Task: estimate the HSE result for CaMgO2 in P4/nmm.
Answer: calculated band gap 4.39 eV

Q: What does r²SCAN give for PbCd3SeTe3 in Pmm2, orthorhombic?
A: The formation energy is -0.52 eV/atom.

Task: estimate the r²SCAN result for NaZnSeH in R-3m, rhombohedral.
Answer: cell volume per atom 18.3 Å³ per atom

Task: estimate the BLYP result for Hf2VMo2 in R-3m.
Answer: formation energy 0.02 eV/atom